Computed values

[PBEsol+DMFT at 600 K with a fixed double counting, paramagnetic] antiperovskite Ni3InN: paramagnet's gap by DMFT = 0.0 eV, mass enhancement by DMFT = 1.34, electronic heat capacity coefficient γ by DMFT, per formula unit = 4.1 mJ/(mol K²), largest instantaneous local moment along one axis by DMFT = 1.02 μB, paramagnet's largest lasting local moment along one axis by DMFT = 0.00 μB